Computed values

We ran r2SCAN+rVV10 on magnesium-doped Hf₀.₅Zr₀.₅O₂ in the polar Pca2_1 phase, Mg on 3.12% of cation sites with compensating V_O on 1.56% of O sites ((001) epitaxial film, +2% biaxial strain, alloy modeled by one Zr₁₆Hf₁₅MgO₆₃ SQS) (remark: not checked against measurements) and found that its mean static k value at fixed strain is 25.1, its εzz^S (static, z along the film normal) is 26.3, its tr(ε∞)/3 is 4.81, its static k value along the long a-axis at fixed strain is 20.9, its ε22(0), electronic plus ionic, at fixed strain is 28.0 and its κ along the polar axis c (static, fixed strain) is 26.3.
When the isolated neutral P–As diatomic system (head-on impact, CM-frame energies, lowest electronic state obtained) is calculated with scalar-relativistic CCSD(T) (remark: not checked against measurements), the distance of closest approach at 1 eV is 1.585 Å, the distance of closest approach at 3 eV is 1.533 Å, the distance of closest approach at 10 eV is 1.410 Å, the distance of closest approach at 30 eV is 1.223 Å, the distance of closest approach at 100 eV is 0.950 Å and the distance of closest approach at 300 eV is 0.712 Å.
We ran r2SCAN+rVV10 on the 180° DW on (10-10) in wurtzite-type Zn₀.₇₅₀Cd₀.₂₅₀O (IDB* zigzag wall, one random alloy configuration, 216-site supercell) (remark: not checked against measurements) and found that its domain wall formation energy per unit area is 150 mJ/m² and its mean energy barrier for one-step propagation of a planar domain wall is 219 mJ/m².
We ran r2SCAN+rVV10//rev-vdW-DF2 on IrO(hfac) adsorbed on Ir(211) (hfac: hexafluoroacetylacetonate) (remark: the same calculation in rev-vdW-DF2 missed its lab check) and found that its formation energy relative to Ir(s), H₂O(g), CH₄(g), HF(g) and H₂(g) is 8.95 eV.